DFT results

r²SCAN predicts that Zr3NbO (Pm-3m) has a first-step gravimetric water uptake from ice, relative to the starting solid of 1.2 %.
r²SCAN predicts that a (001)-oriented surface of Zr4C2O (C2/m) has an E_surf of 1.76 J/m^2.
Boltzmann equation in r2SCAN+U gives TiV3O8 (P1) (remark: without scattering by spins) a ratio of κ_ph along the most conductive direction to that along the least conductive (300 K, Boltzmann equation, r²SCAN+U) of 1.31, a lattice thermal conductivity along the least conductive direction at 300 K (BTE, r2SCAN+U) of 6.25 W m⁻¹ K⁻¹ and an average κ_lat (r2SCAN+U, 300 K) of 7.06 W m⁻¹ K⁻¹.
r²SCAN gives Sc2SiTe (R-3m) a G-modulus of 44 GPa and a tensile modulus of 110 GPa.
r²SCAN predicts that MgSnAsP (I212121) has a splitting between the lowest and next conduction bands at the conduction band minimum of 0.53 eV, a smallest energy separation to the next band among states near the valence band maximum of 0.01 eV, a hole effective mass in the lightest direction of 0.56 mₑ, a hole effective mass in the heaviest direction of 0.63 mₑ, an abs(E_v↑ − E_v↓) of 0.00 eV and a VB1–VB2 splitting at the VBM of 0.06 eV.
r2SCAN+U predicts that LiNiC3O6 (P-31m) has a net spin moment of 0.00 Bohr magnetons per atom.
HSE06 with spin-orbit coupling where it matters, at 300 K gives AgCd2InSe4 (I-42m) a conduction-band DOS effective mass from HSE06 of 0.10 mₑ.
r²SCAN gives AgCdGaTe3 (Cm) a density of 5.77 g/cc, a formation energy with respect to competing phases of 22 meV atom⁻¹ and a cohesive energy per atom of 2.66 eV/atom.
r²SCAN predicts that Ge2N3H (Cmc21) has a theoretical min. direct gap of 3.75 eV.
r²SCAN gives the (010) surface of La4N3F (Cmmm) an E_surf of 0.75 J/m^2.
r2SCAN+rVV10 gives Cu2CdSnTe2Se2 (C2) (temperature: 300, grain: 20) a lattice contribution to the c-axis thermal conductivity at 300 K from Boltzmann transport theory at the r2SCAN level of 4.25 W m⁻¹ K⁻¹.
r²SCAN predicts that a (01-11)-oriented surface of Fe2Zn (P-3m1) has an E_vac − E_F of 4.60 eV.
r²SCAN predicts that zircon-type scandium orthophosphate (I41/amd) has a highest zone-centre vibrational wavenumber excluding the longitudinal-optical (LO) shift of 1086 cm^-1, a fraction of the full-spectrum IR intensity in the strongest line between 770 and 1250 cm⁻¹ of 39 %, a maximum IR mode intensity (770–1250 cm⁻¹) of 2280 km/mol per formula unit, a volume-normalized sum of IR mode intensities from 770 to 1250 cm⁻¹ of 54.96 km/mol per Å³ and a position of the strongest infrared absorption line in the range 770 to 1250 cm⁻¹ of 992 cm^-1.
r2SCAN+U, with independent particles predicts that FePtO4 (I41md) has an Im(ñ) of the film at 365 nm of 1.05 and a n_film(365 nm) of 2.91.
Boltzmann equation in the hybrid HSE06 predicts that CaAlO(BO3) (Ccc2) has a coherence (tunnelling) conductivity normalised to total κ_L at 300 K (HSE06 + BTE) of 12.77 %, an anisotropy factor κ_lat(max)/κ_lat(min) at T = 300 K from the BTE with the HSE06 hybrid functional of 1.54, a lowest directional lattice thermal conductivity at 300 K from the Boltzmann transport equation with HSE06 of 2.97 W m⁻¹ K⁻¹, a mean relative phonon linewidth at 300 K (HSE06) of 2.1 % and a Tr(κ_ph)/3 at 300 K at the HSE06 level of 3.75 W m⁻¹ K⁻¹.
r2SCAN+rVV10 predicts that In5As3Se3 (Pmm2) has a Λ at κ_cum/κ_L = 0.5 (r2SCAN phonon BTE, 300 K) of 36.7 nm, an average lattice thermal conductivity κ_L at 300 K without isotope scattering (Boltzmann transport equation, r2SCAN) of 3.28 W m⁻¹ K⁻¹ and a four-phonon contribution to the total scattering rate of heat-carrying phonons at 300 K (BTE, r2SCAN) of 32.6 %.
HSE gives Rb4SnS4 (P-43n) a highest Γ-point phonon frequency without LO–TO splitting (HSE06) of 366 cm^-1, a HSE06 Raman efficiency of the most intense line between 150 and 450 cm⁻¹ of 166.9 10⁻⁹ per cm and steradian, a HSE06 differential Raman cross section per unit volume summed over all non-LO lines between 150 and 450 cm⁻¹ of 359.8 10⁻⁹ per cm and steradian, a HSE06 peak area of the strongest Raman mode in the 150–450 cm⁻¹ region, normalized to the area of the entire spectrum of 30 % and a Raman shift of the strongest line from 150 to 450 cm⁻¹ calculated with HSE06 of 348 cm^-1.
HSE predicts that Mg2InSbN4 (Pmn21) has a volume of 13.8 Å³ per atom.
HSE predicts that NaNbS2 (P63/mmc) has a ΔE_f of -1.39 eV/atom.
r²SCAN gives a (111)-oriented surface of Sc3Cu (Pnma) an E_surf of 1.54 J/m^2.
G0W0 with spin-orbit coupling gives ordered Sn0.75Ge0.25O2 (P3221) a theoretical VBM–CBM gap of 4.56 eV.
Boltzmann transport at a constant relaxation time (r2SCAN's bands fitted to HSE06's, with spin-orbit coupling) gives Cu2TiSe3 (C2/m) (temperature: 600, bands: hse06, doping: 19) a Seebeck coefficient at 600 K and an electron concentration of 10¹⁹ cm⁻³ in the constant relaxation time approximation of -442 μV K⁻¹, a conductivity effective mass m*_c for 10¹⁹ cm⁻³ n-type doping at 600 K of 1.09 mₑ, a N_v*K* for 10¹⁹ electrons/cm³ at T = 600 K of 1.7, a doping-optimized n-type power factor at 600 K for a 10 fs scattering time of 18.1 μW/(cm K²), an n-type PF_max (best axis, 600 K, τ = 10 fs) of 37.0 μW/(cm K²) and a best-to-worst-axis S²σ ratio at 600 K, at the electron concentration that maximises the best-axis S²σ of 10.0.
r2SCAN+rVV10 predicts that the (10-14) surface of Ag2ReCl6 (R-3) has an E_surf of 0.29 J/m^2.
GGA-PBEsol predicts that Sc3Zn2Al (Cmmm) has a net spin moment of 0.00 Bohr magnetons per atom.